{"compound": "RhPdCu₃Be₅", "space_group": "R3m", "system": "(112̄0) surface plane", "method": "DFT (r2SCAN)", "remark": "on (11−20), next to Be, Cu and Rh", "energy of H2's fragments side by side in r2SCAN [eV]": -1.29}
{"compound": "Mg₂ScTe₄", "space_group": "R3̄m", "method": "r2SCAN+rVV10", "density [g/cm³]": 4.84, "energy above competing phases [meV/atom]": 208, "cohesive energy [eV/atom]": 3.43, "states at Fermi level [per eV per atom]": 0.31}
{"compound": "Ba₃Ge₂Si₂Te", "space_group": "I4̄2m", "method": "r2SCAN+rVV10", "volume [Å³ per atom]": 33}
{"compound": "Mg6Cr2RhV9O24", "space_group": "C2/m", "system": "(011) surface", "method": "DFT (r2SCAN)", "remark": "on (011), next to Rh", "barrier to splitting adsorbed CH4 in r2SCAN [eV]": 0.22, "transition-state energy for splitting CH4 in r2SCAN [eV]": -0.35, "energy of CH4's fragments side by side in r2SCAN [eV]": -0.73}